Simulation summary

gaseous Co(CF3)(CO)3, name: tricarbonyl(trifluoromethyl)cobalt by ωB97X-D3(BJ) (remark: a ground state's spin is unsure) -> stockholder (Hirshfeld) charge on Co 0.00 e, Hirshfeld charge on the CF₃ group -0.23 e, minimum Hirshfeld charge on a single CO ligand 0.06 e, highest net charge on an individual carbonyl ligand from Hirshfeld population analysis 0.08 e